Calculated properties

SrPtTeO6 (P312, trigonal) / N12 / ΔEf -1.43 eV per atom
Ba3Bi2 (R-3c, rhombohedral) / DFT (PBEsol) / c33 22.09 GPa / c44 6.51 GPa / Poisson's ratio from the Hill-averaged bulk and shear moduli 0.377 / polycrystalline P-wave velocity 2.339 km/s / polycrystalline transverse sound velocity 1.040 km/s / Debye characteristic temperature from elastic data 93.58 K
Rh4NiCu5 (P3m1), -1% biaxial strain in the (0001) plane / PET-OMat-S (machine-learned potential) / E_strained − E_unstrained 3.183 meV atom⁻¹ / mean biaxial stress (tension positive) -4.066 GPa
Sm2CrMoO8 (I-4m2, tetragonal), +3% axial strain in the [001] direction / HISS / maximum spin magnetic moment on a single atom 4.919 μB
Au2Ni2In2BiSb (Pm, monoclinic) / DFT (PBEsol) / average DOS within approximately ±0.2 eV of the Fermi level 0.519 states/eV per atom
Mg2ZnSn3O6 (Cm, monoclinic) / hybrid DFT (HSE06) / calculated bandgap 2.69 eV
Hg2CdSeTe2 (P3m1, trigonal) / PET-OMat-S (machine-learned potential) / ΔEf -0.29 eV per atom
Ga4B3P7 (R3, rhombohedral) / hybrid DFT (HSE06) / calculated bandgap 1.98 eV